{"formula": "BaSrF4", "sg": "R-3m", "xc": "GGA-PBEsol", "volume [Å³/atom]": 18}
{"formula": "Al2AsSb", "sg": "P3m1", "xc": "GGA-PBE", "volume [Å³/atom]": 27}
{"formula": "CSi₃", "sg": "R3m", "xc": "GGA-PBEsol", "volume [Å³/atom]": 14}
{"formula": "ordered Cd₀.₂₅Hg₀.₇₅Te", "sg": "P4̄3m", "xc": "revTPSS", "volume [Å³/atom]": 36}
{"formula": "magnesium tin nitride (MgSnN₂)", "sg": "P3m1", "xc": "PBE+D3", "volume [Å³/atom]": 15}
{"formula": "ordered Al₀.₇₅Ga₀.₂₅N", "sg": "Pm3̄m", "xc": "r2SCAN meta-GGA", "volume [Å³/atom]": 9}
{"formula": "Ni₂CuIn", "sg": "P6̄m2", "xc": "GGA-PBEsol", "volume [Å³/atom]": 15}
{"formula": "Sr2TiRuO6", "sg": "P4/mmm", "xc": "MACE-MPA-0 (machine-learned potential)", "volume [Å³/atom]": 12}
{"formula": "TaSeS", "sg": "P3m1", "xc": "DFT-LDA", "volume [Å³/atom]": 19}
{"formula": "Al₃InGa₂Sb₆", "sg": "P1", "xc": "PET-OMAD-S (machine-learned potential)", "volume [Å³/atom]": 30}
{"formula": "In₆As₃Sb₂P", "sg": "P31m", "xc": "r2SCAN+D3(BJ)", "volume [Å³/atom]": 30}
{"formula": "Ir₂Rh₃NiAl₆", "sg": "Pmmm", "xc": "GGA-PBE", "volume [Å³/atom]": 13}
{"formula": "ordered AlP₀.₇₅As₀.₂₅", "sg": "Amm2", "xc": "GGA-PBEsol", "volume [Å³/atom]": 21}
{"formula": "KSi₃P₃", "sg": "Pnma", "xc": "GGA-PBE", "volume [Å³/atom]": 24}
{"formula": "ordered Hf₀.₅Zr₀.₅Se₂", "sg": "C2/m", "xc": "PET-OMat-S+D3(BJ) (machine-learned potential)", "volume [Å³/atom]": 24}
{"formula": "Li₂Pd₇Pt₅Cd₂", "sg": "I4̄2m", "xc": "PET-OMat-S (machine-learned potential)", "volume [Å³/atom]": 15}